Calculated properties

We ran HSE06 hybrid DFT on C_i near the SiO2/4H-SiC(0001) and (000-1) interfaces (structure model 3) (0.6 Å into the amorphous SiO2 from interface 2, the C face, (000-1), of 4H-SiC against SiO2, bonded to 1 C + 1 O at charge +2, bonded to 1 C + 1 H + 2 Si at charge -2, Fermi level at the VBM of 4H-SiC, against graphite) (remark: one site in one model; includes a wider rearrangement of the stack; not converged with the cell's size; not checked against measurements) and found that its formation energy (charge +2) is 1.78 eV.
When CHCHCHC(ads) on Rh(100) is calculated with r²SCAN+rVV10//rev-vdW-DF2 (remark: the same calculation in rev-vdW-DF2 missed its lab check), the formation energy (against CH4(g) and H2(g)) is 3.70 eV.
When an O vacancy near the interface between amorphous SiO2 and monolayer MoS2, SiO2 on top (2-coordinate site (bonded to Si) in a-SiO2, 5.5 Å away from interface 2, electron chemical potential at the single-layer MoS2 VBM, O2 molecules as reservoir) is calculated with HSE06+D3(BJ) (remark: one site in one model; not converged with the cell's size; not checked against measurements), the formation energy (charge +2) is 7.03 eV.
When Ta(NH3)Cp adsorbed on N-terminated ε-TaN(10-11) is calculated with r²SCAN+rVV10//rev-vdW-DF2 (remark: the same calculation in rev-vdW-DF2 missed its lab check), the formation energy (against Ta(s), CH4(g), NH3(g) and H2(g)) is 3.21 eV.
We ran HISS on interstitial H near the interface of HfO2 on Si(001) (0.8 Å into the amorphous HfO2 from interface 2, the lower (001) face of Si against HfO2, bonded to 1 O at charge +1, bonded to 2 Hf at charge -1, Fermi level at the VBM of Si, against H2 molecules) (remark: one site in one model; not checked against measurements) and found that its formation energy (charge +1) is -0.93 eV.
We ran HSE06 hybrid DFT on Ga substituting for Hf near the a-HfO2/a-InGaZn4O7 interface (1.2 Å into the amorphous HfO2 from interface 2, at a site bonded to 6 O, Fermi level at the VBM of amorphous InGaZn4O7, against α-Ga and hcp Hf) (remark: one site in one model; a hybrid's energy for a metal is a doubtful reference; not checked against measurements) and found that its formation energy (charge +1) is 5.17 eV and its formation energy (charge 0) is 6.71 eV.
We ran r²SCAN+rVV10//rev-vdW-DF2 on OOH on CH2CHCH2/Ru(0001) at a precoverage of 2.9 CH2CHCH2/nm² (1.02 nm² of surface per periodic cell) (remark: the same calculation in rev-vdW-DF2 missed its lab check on clean surfaces; an adsorbed state may be short-lived) and found that its formation energy (against H2O(g) and H2(g)) is 3.03 eV.
When Si substituting for Hf near the a-HfO2/a-In3GaZn2O8 interface (6.2 Å into the amorphous HfO2 from interface 1, at a site bonded to 6 O, Fermi level at the VBM of amorphous In3GaZn2O8, against Si and hcp Hf) is calculated with r2SCAN meta-GGA (remark: one site in one model; not checked against measurements), the formation energy (charge 0) is 3.08 eV.
When CH2 on Ir(111) with 1.9 hfac nm⁻² preadsorbed (1.61 nm² cell, hfac: hexafluoroacetylacetonate) is calculated with RPBE//rev-vdW-DF2 (remark: the same calculation in rev-vdW-DF2 missed its lab check on clean surfaces), the formation energy (against CH4(g) and H2(g)) is 1.24 eV.
We ran HSE06 hybrid DFT on Ge substituting for Si near the a-SiO2/a-InGaZnO4 interface (5.7 Å into the amorphous SiO2 from interface 2, at a site bonded to 4 O, Fermi level at the VBM of amorphous InGaZnO4, against Ge and Si) (remark: one site in one model; not checked against measurements) and found that its formation energy (charge 0) is 3.86 eV.
When Zn on Hf's site near the interface of amorphous HfO2 on amorphous InGa3Zn2O8 (1.3 Å into the amorphous HfO2 from interface 2, at a site bonded to 6 O, Fermi level at the VBM of amorphous InGa3Zn2O8, against hcp Zn and hcp Hf) is calculated with HISS (remark: one site in one model; a hybrid's energy for a metal is a doubtful reference; not checked against measurements), the formation energy (charge 0) is 10.38 eV and the formation energy (charge -1) is 12.02 eV.
When CF2 adsorbed on Pt(111) is calculated with rev-vdW-DF2 (remark: this method missed its lab check), the formation energy (against HF(g), CH4(g) and H2(g)) is 1.89 eV.
When Al(N(CH3)2)(Me-amd) adsorbed on Al/Ru-terminated RuAl(110) (Me-amd: N,N'-dimethylacetamidinate) is calculated with r²SCAN+rVV10//rev-vdW-DF2 (remark: the same calculation in rev-vdW-DF2 missed its lab check; the slab's lower magnetic state isn't used), the formation energy (against Al(s), CH4(g), NH3(g) and H2(g)) is 3.05 eV.
We ran r²SCAN+rVV10//rev-vdW-DF2 on Hf(CH3)2(NH3)Cp2 adsorbed on Hf/N-terminated HfN(100) (remark: the same calculation in rev-vdW-DF2 missed its lab check; an adsorbate's ring lies on the surface, and has nearly left its metal) and found that its formation energy (against Hf(s), CH4(g), NH3(g) and H2(g)) is 8.69 eV.
We ran rev-vdW-DF2 on Ni(CH2CHCH2)Cp adsorbed on Ni-terminated δ-Ni2Si(100) (axes b < a < c) precovered with 3.8 Cl per nm² (1.05 nm² cell) (remark: this method missed its lab check on clean surfaces) and found that its formation energy (against Ni(CH2CHCH2)Cp(g)) is -2.33 eV and its change in adsorption energy from the clean surface (positive if weaker) is 0.92 eV.
We ran optB88-vdW//rev-vdW-DF2 on nickel–CH3CH(CH3)NC(CH3)NC(CH3)CH3 fragment on the Al-terminated NiAl(100) surface (remark: the same calculation in rev-vdW-DF2 missed its lab check) and found that its formation energy (against Ni(s), CH4(g), NH3(g) and H2(g)) is 4.11 eV.
We ran DD-PBE0 on F_O in amorphous In-Ga-Zn-O (In:Ga:Zn = 3:1:2) (averaged over sites, E_F = CBM, ½F2 and ½O2 references) (remark: a learned potential made the glass; not checked against measurements; some sites trap no further electrons) and found that its formation energy (charge +1) is -0.76 eV.
We ran HISS on a single O vacancy near where Al2O3 meets the As-terminated (001) face of In0.5Ga0.5As (3.0 Å into the amorphous Al2O3 from interface 2, the lower As-terminated (001) face of In0.5Ga0.5As against Al2O3, at a site bonded to 3 Al, Fermi level at the VBM of In0.5Ga0.5As, against O2 molecules) (remark: one site in one model; includes a wider rearrangement of the stack; not checked against measurements) and found that its formation energy (charge 0) is 6.73 eV.
We ran r²SCAN+rVV10//rev-vdW-DF2 on SiH3 adsorbed on Si-terminated tetragonal MoSi2(112) precovered with 8.1 Cl per nm² (1.24 nm² cell) (remark: the same calculation in rev-vdW-DF2 missed its lab check on clean surfaces; the surface itself rearranges; the layer rearranges into a higher form than its reference, and a lower one may exist; the layer has a lower arrangement that the search missed; may include a further rebuilding of the surface) and found that its formation energy (against SiH4(g) and H2(g)) is 0.25 eV and its change in adsorption energy from the clean surface (positive if weaker) is 1.10 eV.
When Cu(CF3C(O)CC(CF3)O) adsorbed on Al/Cu-terminated η2-CuAl(001) (axes b < c < a) is calculated with optB88-vdW//rev-vdW-DF2 (remark: the same calculation in rev-vdW-DF2 missed its lab check), the formation energy (against Cu(s), H2O(g), CH4(g), HF(g) and H2(g)) is 7.79 eV.
When interstitial O near the interface of Al2O3 on Si(001) (1.9 Å into the Si from interface 2, the lower (001) face of Si against Al2O3, bonded to 2 Si at charge 0, bonded to 2 Si at charge -2, Fermi level at the VBM of Si, against O2 molecules) is calculated with r2SCAN meta-GGA (remark: one site in one model; not checked against measurements), the formation energy (charge 0) is -3.27 eV.
When Si_Ga near the Si3N4/GaN heterointerface on the polar faces (1.5 Å into the GaN from interface 2, the N face, (000-1), of GaN against Si3N4, at a site bonded to 4 N, Fermi level at the VBM of GaN, against Si and α-Ga) is calculated with HSE06 hybrid DFT (remark: one site in one model; a hybrid's energy for a metal is a doubtful reference; not checked against measurements), the formation energy (charge +1) is -3.65 eV and the formation energy (charge -1) is 5.49 eV.
We ran r2SCAN meta-GGA on F on O's site in amorphous Ga-Zn oxide (Ga:Zn = 1:1) (at an O site originally bonded to Ga at 1.85 Å, Ga at 1.89 Å, Zn at 1.97 Å, Fermi level at the conduction band minimum, against ½F2 and ½O2) (remark: a learned potential made the glass; not checked against measurements; one site in one model; includes a lasting rearrangement of the glass) and found that its formation energy (charge -1) is 0.33 eV.
We ran HISS on Zn substituting for Al near the a-Al2O3/a-InGa3Zn2O8 interface (2.0 Å into the amorphous Al2O3 from interface 2, at a site bonded to 4 O, Fermi level at the VBM of amorphous InGa3Zn2O8, against hcp Zn and fcc Al) (remark: one site in one model; a hybrid's energy for a metal is a doubtful reference; not checked against measurements) and found that its formation energy (charge 0) is 5.70 eV and its formation energy (charge -1) is 7.80 eV.
We ran optB88-vdW//rev-vdW-DF2 on Zr(CH3NCH2) adsorbed on Al-terminated D023-ZrAl3(110) (remark: the same calculation in rev-vdW-DF2 missed its lab check) and found that its formation energy (against Zr(s), CH4(g), NH3(g) and H2(g)) is 1.32 eV.
When interstitial hydrogen near the interface between HfO2 and Ge(001) (0.2 Å into the Ge from interface 1, the upper (001) face of Ge against HfO2, bonded to 1 O at charge +1, bonded to 1 O at charge -1, Fermi level at the VBM of Ge, against H2 molecules) is calculated with HSE06 hybrid DFT (remark: one site in one model; the H stays a proton, with its electrons on the stack's own atoms; not checked against measurements), the formation energy (charge -1) is 0.24 eV.
We ran HISS on interstitial O in amorphous In-Ga oxide (In:Ga = 1:5) (at a site where it rests at charge 0 as a peroxide ion, with O bonded to Ga at 2.00 Å, Ga at 2.02 Å, and O bonded to Ga at 1.86 Å, In at 2.52 Å, Fermi level at the conduction band minimum, against ½O2) (remark: a learned potential made the glass; not checked against measurements, and a related check on crystals missed; a single hole may be bound too weakly; one site in one model; includes a lasting rearrangement of the glass) and found that its formation energy (charge -1) is -0.01 eV.
When an O vacancy near the interface of amorphous La2O3 on amorphous SiO2 (2.2 Å into the amorphous La2O3 from interface 2, at a site bonded to 4 La, Fermi level at the VBM of amorphous La2O3, against O2 molecules) is calculated with HISS (remark: one site in one model; not converged with the cell's size; a lower structure may be missing; not checked against measurements), the formation energy (charge +2) is -2.13 eV.
We ran HISS on O interstitial (O_i) near the interface, m-HfO2(001) on a-SiO2 (0.1 Å into the amorphous SiO2 from interface 2, bonded to 2 Si at charge 0, bonded to 2 Si at charge -2, Fermi level at the VBM of monoclinic HfO2, against O2 molecules) (remark: one site in one model; the defect moves or rebonds away from this site; its depth differs with its charge; not checked against measurements) and found that its formation energy (charge -1) is 4.39 eV.
We ran r2SCAN meta-GGA on an O vacancy near the interface of Hf0.5Zr0.5O2/SiO2 on Si(001) (1.6 Å into the amorphous SiO2 from interface 2, the first interface of SiO2 with Hf0.5Zr0.5O2, at a site bonded to 2 Si, Fermi level at the VBM of Si, against O2 molecules) (remark: one site in one model; not checked against measurements) and found that its formation energy (charge 0) is 5.21 eV.
We ran r2SCAN meta-GGA on hydrogen interstitial close to the amorphous La2O3/amorphous HfO2 interface (on the a-La2O3 side, 0.7 Å from interface 1, bonds: 1 O at charge +1, 1 Hf and 2 La at charge -1, Fermi level at the valence band maximum of a-La2O3, chemical potential from H2 molecules) (remark: one site in one model; not converged with the cell's size; not checked against measurements) and found that its formation energy (charge -1) is 2.67 eV.
When an O vacancy near the interface between amorphous Al2O3 and monolayer MoS2, Al2O3 on top (3-coordinate site (bonded to Al) in a-Al2O3, 5.3 Å away from interface 2, electron chemical potential at the single-layer MoS2 VBM, O2 molecules as reservoir) is calculated with HISS (remark: one site in one model; a nearby site is lower; a lower state of another sort isn't counted; not converged with the cell's size; a lower structure may be missing; not checked against measurements), the formation energy (charge +2) is 0.85 eV.